formula & system & functional & remark & height relative to the topmost heavy atom of the surface before adsorption [angstrom] \\
\hline
α-cristobalite SiO$_2$(101) with 4.9 Q³ silanols/nm² & C atom (bonded to 3 H and C; one of 6 alike) of intact adsorbed La(iPrCp)3, at a coverage of 0.61/nm² & r2SCAN+rVV10 & - & 5.9 \\
hydroxylated hexagonal La$_2$O$_3$(0001) (10.0 OH/nm²) & F atom (in F5W; bonded to W; F-W 1.90 Å; one of 2 alike) of the adsorbed product of the step O-H* + WF6 → O-WF5* + HF, at a coverage of 0.83/nm² & r2SCAN+rVV10 & one of several forms of this termination; the surface is metastable, as it has a lower form; the product may have lower forms & 2.3 \\
bare NiAl(110) & Cl atom (bonded to W, and to Al of the surface; Cl-W 2.73 Å, Cl-surface Al 2.26 Å; one of 2 alike) of intact adsorbed WCl6, coverage 1.08 per nm² & r2SCAN+rVV10 & partly dissociated, with a bond stretched by over 18%; may be in another magnetic state; at best metastable, as a reacted form is lower & 2.3 \\
pristine Si$_{0.5}$Ge$_{0.5}$(100) with buckled dimers in a p(2×2) arrangement & Cl atom (in Cl5Si2; bonded to Si; Cl-Si 2.07 Å; one of 4 alike) of reacted Si2Cl6 (split into Cl5Si2 (on Ge) and Cl (on Si)), at a coverage of 0.82/nm² & r2SCAN+rVV10 & one random arrangement of the alloy; other products may be lower & 1.4 \\
clean 4H-SiC (11$\bar{2}$0) & Cl atom (bonded to Hf; Cl-Hf 2.32 Å) of intact adsorbed HfCl4, at a coverage of 0.93/nm² & r2SCAN+rVV10 & - & 2.8 \\
bare AlN(10-10) & F atom (bonded to C, and to Al of the surface; F-C 1.43 Å, F-surface Al 1.97 Å) of intact adsorbed hexafluoroacetylacetone (enol), coverage 1.08 per nm² & r2SCAN+rVV10 & at best metastable, as a reacted form is lower & 1.7 \\
bare rutile TiO2(110) & Cl atom (in Cl3Si; bonded to Si; Cl-Si 2.01 Å; one of 2 alike) of the adsorbed product of the step Si2Cl6 → SiCl3* + SiCl3* (SiCl3 = trichlorosilyl), coverage 0.87 per nm² & r2SCAN+rVV10 & the product may have lower forms & 2.7 \\
bare Cu(111) surface & O atom (in C4CoO4; bonded to C; O-C 1.14 Å; one of 2 alike) of reacted Co2(CO)8 (split into 2 × C4CoO4 (on Cu)), at a coverage of 1.14/nm² & r2SCAN+rVV10 & other products may be lower & 5.1 \\
β-Si$_3$N$_4$ (0001) with surface densities of 6.0 nm⁻² for NH$_2$ and 6.0 nm⁻² for NH & C atom (in a molecule with no bond to the surface; bonded to N and 2 C; C-N 1.35 Å, C-C 1.39 to 1.41 Å) of intact adsorbed benzotriazole, at a coverage of 0.67/nm² & r2SCAN+rVV10 & - & 2.5 \\
bare m-HfO$_2$($\bar{1}$11) surface & O atom (bonded to C, and to Hf of the surface; O-C 1.27 Å, O-surface Hf 2.17 Å) of intact adsorbed W(CO)6, at a coverage of 0.76/nm² & r2SCAN+rVV10 & - & 1.2 \\
clean (010) surface of β-Ga$_2$O$_3$ & C atom (bonded to 3 F and C; C-F 1.33 to 1.35 Å, C-C 1.55 Å) of intact adsorbed hexafluoroacetylacetone (enol), at a coverage of 0.73/nm² & r2SCAN+rVV10 & the surface is metastable, as it has a lower form; at best metastable, as a reacted form is lower; a bond of the surface opens & 2.5 \\
bare monoclinic ZrO2(-111) & I atom (bonded to Hf, and to Zr of the surface; I-Hf 2.95 Å, I-surface Zr 3.06 Å) of intact adsorbed HfI4, coverage 0.75 per nm² & r2SCAN+rVV10 & - & 1.6 \\
hydroxylated α-Al2O3(0001), with 15.3 bridging OH per nm² & O atom (in AlHO; bonded to H and Al) of the adsorbed product of the step (O)2AlMe* + H2O → (O)2Al(OH)* + CH4 (earlier: AlMe3 monomer binds at O-H and loses Me as CH4, then the grafted group loses Me as CH4 to another O-H), coverage 0.73 per nm² & r2SCAN+rVV10 & the product may have lower forms & 2.3 \\